{"compound": "IrB3S3", "space_group": "Cmc21", "method": "r²SCAN", "shear modulus [GPa]": 139, "Young's modulus [GPa]": 327}
{"compound": "Pd(100) strained by −2% and exposed to Cu at a flux of 0.2 ML/s at 340 K", "method": "PBE barriers and bonds in kinetic Monte Carlo", "log10 of the islands per cm²": 13.00, "seed left bare at 1 ML [%]": 1.05}
{"compound": "SbO(AsO4)", "space_group": "P212121", "method": "r2SCAN+rVV10", "density-of-states mass of the electrons [mₑ]": 0.43, "electron mass in the lightest direction [mₑ]": 0.40, "electron mass in the heaviest direction [mₑ]": 0.48, "electrons' distance to the next band at their edge [eV]": 2.03, "density-of-states mass of the holes [mₑ]": 12.58, "hole mass in the lightest direction [mₑ]": 2.73}
{"compound": "NaAl(CO3)2", "space_group": "R-3", "method": "r²SCAN", "density [g/cm³]": 2.91, "energy above competing phases [meV/atom]": -79, "cohesive energy [eV/atom]": 5.78}
{"compound": "Co2NiAl3", "space_group": "Cmcm", "method": "r²SCAN", "remark": "the magnetic order is undecided", "largest atomic moment [μB]": 0.90, "magnetisation [T]": 0.26, "size of the spin polarisation at Fermi level [%]": 39, "lead of parallel spins over the best other order [meV per magnetic atom]": 2}
{"compound": "V2CN", "space_group": "R-3m", "method": "r2SCAN+rVV10", "largest atomic moment [μB]": 0.39, "magnetisation [T]": 0.00, "size of the spin polarisation at Fermi level [%]": 0.0, "lead of parallel spins over the best other order [meV per magnetic atom]": -3}
{"compound": "HfO2: monoclinic HfO2 with 2 N and 1 Si added, and 1 Hf and 1 O removed, structure d5496e", "method": "Our DFT code (PBEsol)", "energy from the start [eV]": 0.41}
{"compound": "Nd6Cu16Al7", "space_group": "Fm-3m", "method": "r²SCAN", "remark": "4f moments left out", "net moment [μB per atom]": 0.0}
{"compound": "KYO2", "space_group": "R-3m", "method": "DD-r2SCANH with spin-orbit coupling", "theoretical band gap [eV]": 7.1}
{"compound": "Ba3Ni2F14", "space_group": "C2/m", "method": "r2SCAN+U", "energy of formation [eV per atom]": -2.9}
{"compound": "CsK3S4", "space_group": "P-3m1", "method": "r2SCAN+rVV10", "energy of formation [eV per atom]": -1.1}
{"compound": "Ce-doped {Y9Lu3}[Ga8](Al12)O48", "method": "VASP (LDA)", "lattice constant of the host [Å]": 11.976, "emission energy [eV]": 2.456, "vibrational width at 300 K [meV]": 229}
{"compound": "Y2O2(CO3)", "space_group": "C2/c", "method": "r²SCAN", "volume [Å³ per atom]": 12}
{"compound": "K2CdO2", "space_group": "Pbcn", "method": "r²SCAN", "net moment [μB per atom]": 0.0}
{"compound": "Ac2AuSi", "space_group": "Amm2", "method": "r²SCAN", "volume [Å³ per atom]": 30}
{"compound": "Al3GaSb4 with a dopant density of 2 × 10¹⁶ cm⁻³ over a thickness of 0.65 µm", "method": "VASP (PBE)", "breakdown voltage [V]": 15.5, "log10 of the tunnelling current at breakdown [A/cm²]": -5.88, "electrons' ionisation threshold [eV]": 2.31, "electrons' drift velocity at breakdown [10⁷ cm/s]": 0.549}
{"compound": "BaPtTl", "space_group": "P4/nmm", "method": "r²SCAN", "energy of formation [eV per atom]": -0.6}
{"compound": "cubic BaF2", "method": "r²SCAN", "net moment [μB per atom]": 0.0}
{"compound": "Ta4N5", "space_group": "I4/m", "method": "r²SCAN", "density [g/cm³]": 13.12, "energy above competing phases [meV/atom]": 52, "cohesive energy [eV/atom]": 7.47, "states at Fermi level [per eV per atom]": 0.16}
{"compound": "NaGe2N3", "space_group": "Cmc21", "system": "hydrogen interstitial defect (H_i)", "method": "the study of a defect (r2SCAN, against HSE06's band edges)", "defect's formation energy in mid-gap, under the growth that favours it [eV]": 0.63}
{"compound": "InSb system at a strain level of −1 percent", "method": "VASP (mBJ)", "radiative coefficient B [10⁻¹⁰ cm³/s]": 0.218, "log10 of the direct electron Auger coefficient Cn [cm⁶/s]": -25.55, "height of the lowest X or L valley [eV]": 0.627}
{"compound": "SiO2: α-quartz with 2 N and 1 O added, structure 1d3eb5", "method": "Our DFT code (PBEsol)", "energy from the start [eV]": -9.54}
{"compound": "InSe–GaSe mixed crystal with 10% GaSe and Cd impurities at a density of 10^17.6 cm⁻³ (growth conditions: 650 °C, anion share 0.75)", "method": "Our DFT code (r2SCAN)", "remark": "in holes, at the solubility limit", "log10 of the doping limit per cm³": 17.86}
{"compound": "pyrochlore La2Hf2O7", "method": "HSE", "theoretical band gap [eV]": 6.0, "experimental value": "La2Hf2O7 (Fd-3m): band gap 5.6 eV (film, photoconductivity)"}
{"compound": "Sc2ZrTiN4", "space_group": "I4/mmm", "method": "r²SCAN", "density [g/cm³]": 5.36, "energy above competing phases [meV/atom]": 38, "cohesive energy [eV/atom]": 6.75, "states at Fermi level [per eV per atom]": 0.27}
{"compound": "(11-1)-oriented Y2Ru2Al surface", "space_group": "C2/c", "method": "r²SCAN", "remark": "on (11−1), with the saddle 0.77 eV below the gas", "barrier to splitting gaseous N2 in r2SCAN [eV]": 0.00}
{"compound": "InP on InAs at +0% strain, cation first", "method": "Our DFT code (r2SCAN)", "remark": "positive if it keeps its carrier in the second material", "valence band offset [eV]": 0.115, "conduction band offset [eV]": 0.560}
{"compound": "ZrBe4Al8", "space_group": "I4/mmm", "method": "r²SCAN", "net moment [μB per atom]": 0.0}
{"compound": "(001)-oriented BaZrPt2 surface", "space_group": "Pmmn", "method": "r2SCAN+rVV10", "surface energy [J/m²]": 0.3}
{"compound": "isolated Pb atom in bulk Al at a temperature of 265 °C", "method": "Our DFT code (LDA)", "solute-vacancy binding energy [eV]": 0.407, "attempt frequency [THz]": 1.48, "log10 of the solute's D in cm²/s": -9.873}
{"compound": "CdTe, doped with 10^16.65 cm⁻³ P, grown at 800 °C with anion share 0.2", "method": "Our DFT code (r2SCAN)", "log10 of the holes per cm³": 17.00, "acceptor level [eV]": 0.0498, "log10 of the compensating charge per cm³": 14.48, "supersaturation [eV]": -1.05}
{"compound": "RuRhP", "space_group": "Pnma", "method": "r²SCAN", "volume [Å³ per atom]": 13}